Simulation summary

aluminum [P-62m, No. 189] / r2SCAN / R at λ = 450 nm: 93 % / R at λ = 550 nm: 93 % / R at λ = 633 nm: 93 % / R at λ = 650 nm: 93 %
Rb$_{2}$Ag$_{2}$BaI$_{6}$ [C2/m, No. 12] / r2SCAN+rVV10 / EFG V$_{zz}$ (Rb): -0.92 ×10²¹ V/m² / electric field gradient asymmetry η at the rubidium nucleus: 0.15 / magnitude of the Rb quadrupole coupling constant: 2.98 MHz / Rb NQR frequency ν$_{NQR}$ (highest line): 1.49 MHz / EFG V$_{zz}$ (Ag): 12.2 ×10²¹ V/m² / electric field gradient asymmetry η at the silver nucleus: 0.37
FeSnSbO$_{6}$ [P4$_{2}$nm, No. 102] / r2SCAN+U / number of 5s electrons per antimony atom in filled states: 0.7 / occupied Sb 5s band center relative to the valence band maximum: -8.31 eV / number of 5p electrons per antimony atom in filled states: 1.0 / occupied Sb 5p band center relative to the valence band maximum: -4.81 eV / number of 2p electrons per oxygen atom in filled states: 5.1 / occupied O 2p band center relative to the valence band maximum: -2.67 eV
chromium diantimonide [C2/c, No. 15] / r2SCAN / average atomic basin volume of chromium from Bader analysis: 14.6 Å^3 / average atomic basin volume of antimony from Bader analysis: 30.9 Å^3
rhodium hexafluoride [Pnma, No. 62] / r2SCAN+rVV10 / net magnetic moment μ: 0.0 μB per atom
HfZnSi [Pnma, No. 62] / r2SCAN / ρλ along the worst axis: 45.2 ×10⁻¹⁶ Ω m²
C$_{20}$H$_{20}$Cl$_{14}$Hg$_{3}$N$_{4}$ [P-1, No. 2] / r2SCAN+rVV10 / closest N–H contact distance: 1.03 Å / closest H–C contact distance: 1.08 Å / C–C nearest-neighbor distance: 1.37 Å / closest C–Cl contact distance: 1.71 Å / closest H–Cl contact distance: 1.98 Å / closest Hg–Cl contact distance: 2.33 Å
YScRh$_{2}$ [Fm-3m, No. 225] / r2SCAN / volume per atom: 18 Å3/atom
K$_{2}$TlTiCl$_{6}$ [P-1, No. 2] / HSE06 / calculated minimum vertical gap between the valence and conduction bands: 2.81 eV / calculated band gap with SOC: 2.67 eV
Sr$_{2}$MgIn$_{3}$Al$_{4}$ [P-4m2, No. 115] / r2SCAN / real part of the dielectric constant at a wavelength of 633 nm: 1.4 / imaginary part of the relative permittivity at 633 nm: 35
KSr(NH$_{2}$)$_{3}$ [P2$_{1}$/c, No. 14] / r2SCAN / DOS effective mass m$_{d}$* of the conduction band: 0.47 m₀ / effective density of states in the conduction band at 300 K: 8e+18 cm⁻³ / energy of the next conduction band above the lowest one: 0.99 eV / m$_{h}$*: 2.3 m₀ / hole DOS mass m$_{dh}$: 3.3 m₀ / 300 K effective density of valence-band states N$_{V}$: 1.5e+20 cm⁻³
YZnSn [P63/mmc] / r2SCAN / small-sphere absorption in water over the 400–700 nm range: 12 μm²/μm³ / small-sphere absorption in water over the 700–1350 nm range: 2.8 μm²/μm³